ωB97X-D3(BJ) predicts that gaseous RhF2(NH2)⁻ (doublet, anion of: amidodifluororhodium) has a Rh-F distance (center to ligand) of 1.956 Å, a Rh-N distance of 1.961 Å, a F-Rh-F angle of 172 degrees and a F-Rh-N angle of 93 degrees.
ωB97X-D3(BJ) predicts that a protonolysis intermediate (RhF6 + HI → RhF5I + HF, gas phase) (quartet, whose only reacting bonds are the old Rh-F and the new H-F) has a Rh-F distance (bond that the reaction breaks) of 2.12 Å, a Rh-F Mayer bond order (bond that the reaction breaks) of 0.34, a H-I distance (bond that the reaction breaks) of 5.16 Å, a H-I Mayer bond order (bond that the reaction breaks) of 0.00, a Rh-I distance (bond that the reaction forms) of 3.40 Å and a Rh-I Mayer bond order (bond that the reaction forms) of 0.02.
ωB97X-D3(BJ) gives the homogeneous gas reaction in which RhF6 and AlCl3 swap ligands to yield RhClF5 and AlCl2F a Rh-F distance (reacting bond in the first reactant) of 1.81 Å, a Rh-F Mayer bond order (reacting bond in the first reactant) of 0.90, a Hirshfeld charge on the Rh in the first reactant of 1.05 e, a Al-Cl distance (reacting bond in the second reactant) of 2.07 Å, a Al-Cl Mayer bond order (reacting bond in the second reactant) of 1.27 and a Hirshfeld charge on the Al in the second reactant of 0.54 e.
ωB97X-D3(BJ) predicts that the reactant complex (RC) for the ligand-exchange reaction RhF6 + Si2H6 → RhHF5 + SiH3SiH2F in the gas phase (quartet PES) has a Rh-F distance (bond that the reaction breaks) of 2.08 Å, a Rh-F Mayer bond order (bond that the reaction breaks) of 0.30, a Si-H distance (bond that the reaction breaks) of 1.47 Å, a Si-H Mayer bond order (bond that the reaction breaks) of 0.94, a Rh-H distance (bond that the reaction forms) of 3.55 Å and a Rh-H Mayer bond order (bond that the reaction forms) of 0.00.